Simulation summary

Q: What does DFT-LDA give for SnHf2SiO8 [I-4m2]?
A: The ΔEf is -3.16 eV/atom.